Crystal	System	Theory	Remark	Result
underdense amorphous InGaZnO₄ of density 4.75 g/cm³	In atom (with a share of the trapped electrons; neighbours O at 2.07, 2.30 and 2.31 Å; nearest metal In at 2.80 Å; 1.41 Å from the defect) at an O vacancy holding one H (charge -1; as H on metal; the missing O was bonded to 2 In and 1 Zn; nearest metals In at 1.4 Å, In at 2.4 Å, Zn at 2.6 Å, Ga at 3.1 Å and In at 3.7 Å)	HSE06 on r²SCAN geometries	such values missed their lab check, which had only other elements; a learned potential made the glass; metals trap two of the electrons, and in HSE06 such forms are almost never as stable as charge +1	¹¹⁵In nuclear quadrupole coupling constant (C_Q) -429 MHz; EFG tensor asymmetry 0.15
amorphous indium gallium oxide with an atomic In:Ga ratio of 1:1	In atom (bonded to 5 O; 3.21 Å from the defect) at interstitial H (charge +1; as a hydroxyl; nearest metals Ga at 2.4 Å, In at 2.6 Å, In at 2.6 Å, In at 2.9 Å and In at 3.2 Å)	HSE06 on r²SCAN geometries	such values missed their lab check, which had only other elements; a learned potential made the glass	¹¹⁵In nuclear quadrupole coupling constant (C_Q) -185 MHz
In₂O₃ in the amorphous state	In atom (bonded to 5 O at 2.08 to 2.17 Å), defect-free, melt-quenched sample 2	HSE06 on r²SCAN geometries	such values missed their lab check, which had only other elements; a learned potential made the glass	¹¹⁵In nuclear quadrupole coupling constant (C_Q) 214 MHz
amorphous In-Ga-Zn oxide (In:Ga:Zn = 2:1:1)	In atom (bonded to 5 O; to 6 O without the defect; 2.68 Å from the defect) at interstitial H (charge -1; as a hydroxyl; nearest metals In at 2.7 Å, In at 2.8 Å, In at 2.9 Å, Ga at 2.9 Å and Ga at 2.9 Å)	LAK on r²SCAN geometries	such values missed their lab check, which had only other elements; a learned potential made the glass; metals trap two of the electrons, and in HSE06 such forms are almost never as stable as charge +1; includes a lasting rearrangement of the glass	¹¹⁵In nuclear quadrupole coupling constant (C_Q) -348 MHz
a-In–Ga–Zn–O with cation ratio In:Ga:Zn = 1:3:2	In atom (bonded to 6 O; 3.53 Å from the defect) at an O vacancy holding one H (charge -1; as H on metal; the missing O was bonded to 1 In and 2 Ga; nearest metals Ga at 1.5 Å, Ga at 1.7 Å, In at 2.7 Å, Zn at 3.1 Å and In at 3.5 Å)	DFT-r2SCAN	such values missed their lab check, which had only other elements; a learned potential made the glass; metals trap two of the electrons, and in HSE06 such forms are almost never as stable as charge +1	¹¹⁵In nuclear quadrupole coupling constant (C_Q) 99 MHz; EFG tensor asymmetry 0.17
amorphous In-Ga-Zn oxide (In:Ga:Zn = 4:2:3)	In atom (neighbours O at 2.12, 2.12, 2.22, 2.23 and 2.41 Å; H at 1.78 Å; nearest metal Ga at 3.33 Å; 1.78 Å from the defect) at an O vacancy holding two H (charge 0; as two H on metals; the missing O was bonded to 3 In; nearest metals In at 2.0 Å, In at 2.2 Å, In at 2.3 Å, Ga at 3.0 Å and Zn at 3.1 Å)	LAK on r²SCAN geometries	such values missed their lab check, which had only other elements; a learned potential made the glass	¹¹⁵In nuclear quadrupole coupling constant (C_Q) 277 MHz; EFG tensor asymmetry 0.85
a-In–Ga–Zn–O with cation ratio In:Ga:Zn = 2:2:1	In atom (bonded to 4 O at 2.06 to 2.16 Å), defect-free, melt-quenched sample 2	DFT-r2SCAN	such values missed their lab check, which had only other elements; a learned potential made the glass	¹¹⁵In nuclear quadrupole coupling constant (C_Q) -294 MHz; EFG tensor asymmetry 0.63
a-In–Ga–Zn–O with cation ratio In:Ga:Zn = 10:1:1	In atom (bonded to 5 O at 2.04 to 2.38 Å), defect-free, melt-quenched sample 4	DFT-r2SCAN	such values missed their lab check, which had only other elements; a learned potential made the glass	¹¹⁵In nuclear quadrupole coupling constant (C_Q) -308 MHz; EFG tensor asymmetry 0.73
amorphous In-Ga-Zn oxide (In:Ga:Zn = 3:1:2)	In atom (bonded to 5 O; to 4 O without the defect; 3.99 Å from the defect) at an O vacancy holding one H (charge -1; as H on metal; the missing O was bonded to 3 In and 1 Zn; nearest metals Zn at 1.7 Å, In at 2.1 Å, In at 2.4 Å, In at 2.5 Å and In at 3.5 Å)	DFT-r2SCAN	such values missed their lab check, which had only other elements; a learned potential made the glass; it may ionize in a larger cell; metals trap two of the electrons, and in HSE06 such forms are almost never as stable as charge +1	¹¹⁵In nuclear quadrupole coupling constant (C_Q) -207 MHz; EFG tensor asymmetry 0.51
amorphous In-Ga-Zn oxide (In:Ga:Zn = 3:1:1)	In atom (bonded to 5 O; to 6 O without the defect; 3.14 Å from the defect) at an O vacancy (charge +2; the missing O was bonded to 2 In and 2 Zn; nearest metals Zn at 2.2 Å, Zn at 2.7 Å, In at 2.9 Å, Ga at 3.1 Å and Ga at 3.1 Å)	HSE06 on r²SCAN geometries	such values missed their lab check, which had only other elements; a learned potential made the glass	¹¹⁵In nuclear quadrupole coupling constant (C_Q) 250 MHz
amorphous In-Ga-Zn oxide (In:Ga:Zn = 3:2:1)	In atom (bonded to 5 O; 2.91 Å from the defect) at interstitial H (charge -1; as a hydroxyl; nearest metals Ga at 2.4 Å, Zn at 2.6 Å, In at 2.7 Å, Ga at 2.8 Å and In at 2.9 Å)	DFT-r2SCAN	such values missed their lab check, which had only other elements; a learned potential made the glass; it may ionize in a larger cell; metals trap two of the electrons, and in HSE06 such forms are almost never as stable as charge +1	¹¹⁵In nuclear quadrupole coupling constant (C_Q) 106 MHz; EFG tensor asymmetry 0.89
a-In–Ga–Zn–O with cation ratio In:Ga:Zn = 5:1:3	In atom (bonded to 5 O; to 6 O without the defect; 3.23 Å from the defect) at an O vacancy holding two H (charge 0; as two H on metals; the missing O was bonded to 3 In and 1 Ga; nearest metals Ga at 1.9 Å, In at 2.3 Å, In at 2.3 Å, In at 2.4 Å and In at 3.5 Å)	HSE06 on r²SCAN geometries	such values missed their lab check, which had only other elements; a learned potential made the glass	¹¹⁵In nuclear quadrupole coupling constant (C_Q) -176 MHz